First-principles data

a wurtzite Al0.67Sc0.33N(0001) film sandwiched between Ti-terminated TiN(111) electrodes under short-circuit conditions (single-domain film of 16 cation layers, zigzag-chain ordering of the minority cation, abrupt interfaces, rocksalt TiN coherently strained to the film) was studied in TASK on r2SCAN+rVV10 geometries (remark: the same calculation in r2SCAN+rVV10 missed its lab check; the electrode is strained by up to 5.6%; includes any change in the interface's bonding), where its ΔΦB for electrons (P away from electrode − P toward electrode) equals -1.22 eV.
a short-circuited TiN(001)/BaTiO3(001)/TiN(001) heterostructure with BaTiO3 in the tetragonal P4mm phase (17 cation planes thick, ending in BaO, rock-salt TiN strained to fit the film, abrupt single-domain model) was studied in RPBE on r2SCAN+rVV10 geometries (remark: the same calculation in r2SCAN+rVV10 missed its lab check; the electrode is strained by up to 6.1%; carriers spilled into the film in r2SCAN+rVV10, so barriers and fields reflect a pinned band edge, not the interface; includes any change in the interface's bonding), where its ΔΦB for electrons (P away from electrode − P toward electrode) equals -0.47 eV.
Within PBEsol on r2SCAN+rVV10 geometries, a metal-ferroelectric-metal stack of (001)-oriented Pca2_1 HfO2 and Ni-terminated NiSi2(001) at zero bias (monodomain ferroelectric 8 cation layers thick, NiSi2 (CaF2 structure) constrained to its in-plane lattice, abrupt interfaces, polarization with respect to Fm-3m fluorite) (remark: the same calculation in r2SCAN+rVV10 missed its lab check; the electrode is strained by up to 6.7%; includes any change in the interface's bonding) is found to have a ΔΦB for electrons (P away from electrode − P toward electrode) of -0.13 eV.
Within PBEsol with a finer k-mesh on r2SCAN+rVV10 geometries, a shorted capacitor of polar (Pca21) ZrO2 (111) between Cu(111) electrodes (6 cation planes thick, fcc Cu strained to fit the film, abrupt single-domain model, polarization counted from cubic fluorite) (remark: the same calculation in r2SCAN+rVV10 missed its lab check; the electrode is strained by up to 5.3%; includes any change in the interface's bonding) is found to have a ΔΦB for electrons (P away from electrode − P toward electrode) of 0.14 eV.
Within PBEsol with a finer k-mesh on r2SCAN+rVV10 geometries, a shorted capacitor of polar (Pca21) Hf0.5Zr0.5O2 (001) between W(110) electrodes (8 cation planes thick, ordered alloy, bcc W strained to fit the film, abrupt single-domain model, polarization counted from cubic fluorite, with 1/2 O removed and 1/2 F added for each outermost cation at its top interface, at the top electrode) (remark: the same calculation in r2SCAN+rVV10 missed its lab check; includes any change in the interface's bonding) is found to have a ΔΦB for electrons (P away from electrode − P toward electrode) of -0.30 eV.
Within LDA on r2SCAN+rVV10 geometries, a ferroelectric Pca2_1 HfO2(001) film sandwiched between N-terminated WN(0001) electrodes under short-circuit conditions (single-domain film of 8 cation layers, sharp interfaces, WN (NiAs structure) strained to the film lattice, P relative to cubic fluorite) (remark: the same calculation in r2SCAN+rVV10 missed its lab check; the electrode is strained by up to 6.7%; an electrode reconstructed; includes any change in the interface's bonding) is found to have a ΔΦB for electrons (P away from electrode − P toward electrode) of -2.32 eV.
Within TASK on r2SCAN+rVV10 geometries, a P4mm BaTiO3(001) slab between two RuO2-terminated SrRuO3(001) electrodes held at the same potential (17 cation planes thick, ending in BaO, cubic perovskite SrRuO3 strained to fit the film, abrupt single-domain model, with Pb in place of all the outermost cations at its top interface, at the top electrode) (remark: the same calculation in r2SCAN+rVV10 missed its lab check; sensitive to spin; a band edge is near the Fermi level in r2SCAN+rVV10, so carriers may spill into the film; includes any change in the interface's bonding) is found to have a ΔΦB for electrons (P away from electrode − P toward electrode) of 0.64 eV.
a shorted capacitor of polar (Pca21) Hf0.5Zr0.5O2 (111) between Ru(0001) electrodes (6 cation planes thick, ordered alloy, hcp Ru strained to fit the film, abrupt single-domain model, polarization counted from cubic fluorite, with Al in place of all the outermost cations and 1/2 O removed for each outermost cation at its top interface, at the bottom electrode) was studied in RPBE on r2SCAN+rVV10 geometries (remark: the same calculation in r2SCAN+rVV10 missed its lab check; includes any change in the interface's bonding), where its ΔΦB for electrons (P away from electrode − P toward electrode) equals -0.16 eV.
wurtzite GaN(0001) sandwiched between short-circuited N-terminated MoN(0001) electrodes (tFE = 8 cation layers, MoN (NiAs type) strained to match the FE, single domain, abrupt metal/FE interfaces) was studied in LDA on r2SCAN+rVV10 geometries (remark: the same calculation in r2SCAN+rVV10 missed its lab check; an electrode reconstructed; carriers spilled into the film in r2SCAN+rVV10, so barriers and fields reflect a pinned band edge, not the interface; includes any change in the interface's bonding), where its ΔΦB for electrons (P away from electrode − P toward electrode) equals -2.17 eV.
Within LDA on r2SCAN+rVV10 geometries, a metal-ferroelectric-metal stack of (001)-oriented P4mm BaTiO3 and Rh(001) electrodes at zero bias (17 cation planes thick, ending in TiO2, fcc Rh strained to fit the film, abrupt single-domain model) (remark: the same calculation in r2SCAN+rVV10 missed its lab check; carriers spilled into the film in r2SCAN+rVV10, so barriers and fields reflect a pinned band edge, not the interface; includes any change in the interface's bonding) is found to have a ΔΦB for electrons (P away from electrode − P toward electrode) of 0.52 eV.
Within PBEsol on r2SCAN+rVV10 geometries, a short-circuited metal-ferroelectric-metal stack of orthorhombic Pca2_1 ZrO2(001) with NiO2-terminated LaNiO3(001) on both sides (8 cation planes thick, cubic perovskite LaNiO3 strained to fit the film, abrupt single-domain model, polarization counted from cubic fluorite) (remark: the same calculation in r2SCAN+rVV10 missed its lab check; the electrode is strained by up to 5.7%; an electrode reconstructed; carriers spilled into the film in r2SCAN+rVV10, so barriers and fields reflect a pinned band edge, not the interface; includes any change in the interface's bonding) is found to have a ΔΦB for electrons (P away from electrode − P toward electrode) of 0.24 eV.
a w-Al0.67Sc0.33N(0001) capacitor (Pt(111) electrodes, shorted, V = 0) (6 cation monolayers, chemically ordered with zigzag rows of the minor cation, single-domain state, abrupt contacts to fcc Pt strained onto the film) was studied in PBEsol on r2SCAN+rVV10 geometries (remark: the same calculation in r2SCAN+rVV10 missed its lab check; the film is so thin that its interfaces distort its middle; includes any change in the interface's bonding), where its ΔΦB for electrons (P away from electrode − P toward electrode) equals -0.20 eV.
a wurtzite AlN(0001) film sandwiched between O-terminated RuO2(100) electrodes under short-circuit conditions (8-cation-layer single-domain film, rutile-type RuO2 coherently strained to it) was studied in RPBE on r2SCAN+rVV10 geometries (remark: the same calculation in r2SCAN+rVV10 missed its lab check; an electrode reconstructed; an interface reacted; includes any change in the interface's bonding), where its ΔΦB for electrons (P away from electrode − P toward electrode) equals 1.38 eV.
a shorted capacitor of wurtzite GaN (0001) between Si-ended CoSi2(111) electrodes (8 cation planes thick, fluorite-type CoSi2 strained to fit the film, abrupt single-domain model) was studied in PBEsol on r2SCAN+rVV10 geometries (remark: the same calculation in r2SCAN+rVV10 missed its lab check; an electrode reconstructed; a band edge is near the Fermi level in r2SCAN+rVV10, so carriers may spill into the film; includes any change in the interface's bonding), where its ΔΦB for electrons (P away from electrode − P toward electrode) equals -0.82 eV.
a w-GaN(0001) capacitor (Au(111) electrodes, shorted, V = 0) (idealized single-domain stack with sharp interfaces, film of 8 cation planes, its in-plane lattice imposed on cubic close-packed Au) was studied in PBEsol on r2SCAN+rVV10 geometries (remark: the same calculation in r2SCAN+rVV10 missed its lab check; includes any change in the interface's bonding), where its ΔΦB for electrons (P away from electrode − P toward electrode) equals 0.72 eV.
a metal-ferroelectric-metal stack of (001)-oriented P4mm PbTiO3 and Cr(001) electrodes at zero bias (TiO2-terminated film of 17 cation planes, bcc Cr electrodes coherently strained to the film, sharp interfaces, monodomain) was studied in PBEsol on r2SCAN+rVV10 geometries (remark: the same calculation in r2SCAN+rVV10 missed its lab check; carriers spilled into the film in r2SCAN+rVV10, so barriers and fields reflect a pinned band edge, not the interface; includes any change in the interface's bonding), where its ΔΦB for electrons (P away from electrode − P toward electrode) equals 0.45 eV.
Within RPBE on r2SCAN+rVV10 geometries, wurtzite AlN(0001) sandwiched between short-circuited N-terminated MoN(0001) electrodes (tFE = 8 cation layers, MoN (NiAs type) strained to match the FE, single domain, abrupt metal/FE interfaces) (remark: the same calculation in r2SCAN+rVV10 missed its lab check; an electrode reconstructed; includes any change in the interface's bonding) is found to have a ΔΦB for electrons (P away from electrode − P toward electrode) of -0.72 eV.
a w-Al0.67Sc0.33N(0001) capacitor (Al(111) electrodes, shorted, V = 0) (8 cation planes thick, ordered alloy with zigzag chains of the rarer cation, fcc Al strained to fit the film, abrupt single-domain model, with 1/3 N added for each outermost cation at its top interface, at the bottom electrode) was studied in LDA on r2SCAN+rVV10 geometries (remark: the same calculation in r2SCAN+rVV10 missed its lab check; an electrode reconstructed; includes any change in the interface's bonding), where its ΔΦB for electrons (P away from electrode − P toward electrode) equals -0.21 eV.
Within PBEsol on r2SCAN+rVV10 geometries, a shorted capacitor of polar (Pca21) Hf0.5Zr0.5O2 (001) between Mo(110) electrodes (8 cation planes thick, ordered alloy, bcc Mo strained to fit the film, abrupt single-domain model, polarization counted from cubic fluorite, with 1 O removed for each outermost cation at its top interface, at the top electrode) (remark: the same calculation in r2SCAN+rVV10 missed its lab check; includes any change in the interface's bonding) is found to have a ΔΦB for electrons (P away from electrode − P toward electrode) of 0.81 eV.
Within r2SCAN+rVV10, a metal-ferroelectric-metal stack of (001)-oriented P4mm PbTiO3 and Pt(001) electrodes at zero bias (25 cation planes thick, ending in TiO2, fcc Pt strained to fit the film, abrupt single-domain model) (remark: this method missed its lab check; includes any change in the interface's bonding) is found to have a ΔΦB for electrons (P away from electrode − P toward electrode) of 0.45 eV, an electron barrier for polarization away from the electrode minus that for polarization toward it, with the difference scaled to a thick film of 0.46 eV and an effective screening length of the metal–ferroelectric interface of 0.022 angstrom.
a w-Al0.67Sc0.33N(0001) capacitor (Mo(110) electrodes, shorted, V = 0) (8 cation planes thick, ordered alloy with zigzag chains of the rarer cation, bcc Mo strained to fit the film, abrupt single-domain model, with 1 N added for each outermost cation at its top interface, at the top electrode) was studied in PBEsol on r2SCAN+rVV10 geometries (remark: the same calculation in r2SCAN+rVV10 missed its lab check; an electrode reconstructed; includes any change in the interface's bonding), where its ΔΦB for electrons (P away from electrode − P toward electrode) equals 0.05 eV.
a shorted capacitor of polar (Pca21) Hf0.5Zr0.5O2 (001) between Si-ended CoSi2(001) electrodes (8 cation planes thick, ordered alloy, fluorite-type CoSi2 strained to fit the film, abrupt single-domain model, polarization counted from cubic fluorite) was studied in r2SCAN+rVV10 (remark: this method missed its lab check; the electrode is strained by up to 5.1%; includes any change in the interface's bonding), where its ΔΦB for electrons (P away from electrode − P toward electrode) equals 0.10 eV, its electron barrier for polarization away from the electrode minus that for polarization toward it, with the difference scaled to a thick film equals 0.10 eV and its effective screening length of the metal–ferroelectric interface equals 0.008 angstrom.
Within TASK on r2SCAN+rVV10 geometries, a shorted capacitor of wurtzite Al0.67Sc0.33N (0001) between N-ended HfN(111) electrodes (8 cation planes thick, ordered alloy with zigzag chains of the rarer cation, rock-salt HfN strained to fit the film, abrupt single-domain model) (remark: the same calculation in r2SCAN+rVV10 missed its lab check; an electrode reconstructed; includes any change in the interface's bonding) is found to have a ΔΦB for electrons (P away from electrode − P toward electrode) of 0.93 eV.
Within PBEsol on r2SCAN+rVV10 geometries, a shorted capacitor of wurtzite AlN (0001) between N-ended VN(111) electrodes (8 cation planes thick, rock-salt VN strained to fit the film, abrupt single-domain model) (remark: the same calculation in r2SCAN+rVV10 missed its lab check; the electrode is strained by up to 5.6%; an electrode reconstructed; includes any change in the interface's bonding) is found to have a ΔΦB for electrons (P away from electrode − P toward electrode) of -0.47 eV.
a ferroelectric Pca2_1 Hf0.5Zr0.5O2(001) film sandwiched between Ti-terminated TiN(111) electrodes under short-circuit conditions (8 cation planes thick, ordered alloy, rock-salt TiN strained to fit the film, abrupt single-domain model, polarization counted from cubic fluorite, with Ti in place of all the outermost cations at its top interface, at the top electrode) was studied in TASK on r2SCAN+rVV10 geometries (remark: the same calculation in r2SCAN+rVV10 missed its lab check; sensitive to spin; includes any change in the interface's bonding), where its ΔΦB for electrons (P away from electrode − P toward electrode) equals 0.86 eV.
Within PBEsol on r2SCAN+rVV10 geometries, a P4mm PbTiO3(001) slab between two SrO-terminated SrMoO3(001) electrodes held at the same potential (TiO2-terminated film of 17 cation planes, cubic perovskite SrMoO3 electrodes coherently strained to the film, sharp interfaces, monodomain) (remark: the same calculation in r2SCAN+rVV10 missed its lab check; sensitive to the k-mesh; carriers spilled into the film in r2SCAN+rVV10, so barriers and fields reflect a pinned band edge, not the interface; includes any change in the interface's bonding) is found to have a ΔΦB for electrons (P away from electrode − P toward electrode) of 0.99 eV.
a shorted capacitor of polar (Pca21) HfO2 (001) between Zr-ended ZrN(111) electrodes (8 cation planes thick, rock-salt ZrN strained to fit the film, abrupt single-domain model, polarization counted from cubic fluorite) was studied in r2SCAN+rVV10 (remark: this method missed its lab check; the electrode is strained by up to 6.9%; includes any change in the interface's bonding), where its ΔΦB for electrons (P away from electrode − P toward electrode) equals 0.54 eV, its electron barrier for polarization away from the electrode minus that for polarization toward it, with the difference scaled to a thick film equals 0.60 eV and its effective screening length of the metal–ferroelectric interface equals 0.049 angstrom.
Within TASK on r2SCAN+rVV10 geometries, a P4mm PbZr0.5Ti0.5O3(001) slab between two NbO2-terminated SrNbO3(001) electrodes held at the same potential (17 cation planes thick, ending in PbO, ordered alloy, cubic perovskite SrNbO3 strained to fit the film, abrupt single-domain model) (remark: the same calculation in r2SCAN+rVV10 missed its lab check; sensitive to spin; carriers spilled into the film in r2SCAN+rVV10, so barriers and fields reflect a pinned band edge, not the interface; includes any change in the interface's bonding) is found to have a ΔΦB for electrons (P away from electrode − P toward electrode) of 0.61 eV.
a shorted metal-ferroelectric-metal structure of Pca2_1 HfO2(001) with Pd(111) as top and bottom electrodes (single-domain slab with 8 cation planes, fcc palladium strained to fit it, atomically abrupt interfaces, polarization measured from the cubic fluorite structure) was studied in PBEsol on r2SCAN+rVV10 geometries (remark: the same calculation in r2SCAN+rVV10 missed its lab check; the electrode is strained by up to 5.3%; an electrode reconstructed; includes any change in the interface's bonding), where its ΔΦB for electrons (P away from electrode − P toward electrode) equals -0.38 eV.
a shorted capacitor of polar (Pca21) Hf0.5Zr0.5O2 (001) between TaN(001) electrodes (8 cation planes thick, ordered alloy, rock-salt TaN strained to fit the film, abrupt single-domain model, polarization counted from cubic fluorite) was studied in r2SCAN+rVV10 (remark: this method missed its lab check; the electrode is strained by up to 6.9%; includes any change in the interface's bonding), where its ΔΦB for electrons (P away from electrode − P toward electrode) equals 0.36 eV, its electron barrier for polarization away from the electrode minus that for polarization toward it, with the difference scaled to a thick film equals 0.39 eV and its effective screening length of the metal–ferroelectric interface equals 0.032 angstrom.
a ferroelectric Pca2_1 Hf0.5Zr0.5O2(001) film sandwiched between N-terminated VN(111) electrodes under short-circuit conditions (tFE = 8 cation layers, ordered cations, B1-VN strained to the FE lattice, abrupt monodomain model, P vs. cubic fluorite) was studied in LDA on r2SCAN+rVV10 geometries (remark: the same calculation in r2SCAN+rVV10 missed its lab check; an electrode reconstructed; sensitive to spin; includes any change in the interface's bonding), where its ΔΦB for electrons (P away from electrode − P toward electrode) equals -0.94 eV.
a shorted capacitor of wurtzite Al0.67Sc0.33N (0001) between Zr-ended ZrB2(0001) electrodes (8 cation planes thick, ordered alloy with zigzag chains of the rarer cation, AlB2-type ZrB2 strained to fit the film, abrupt single-domain model) was studied in r2SCAN+rVV10 (remark: this method missed its lab check; carriers spilled into the film in r2SCAN+rVV10, so barriers and fields reflect a pinned band edge, not the interface; includes any change in the interface's bonding), where its ΔΦB for electrons (P away from electrode − P toward electrode) equals -1.54 eV, its electron barrier for polarization away from the electrode minus that for polarization toward it, with the difference scaled to a thick film equals -1.38 eV and its effective screening length of the metal–ferroelectric interface equals -0.057 angstrom.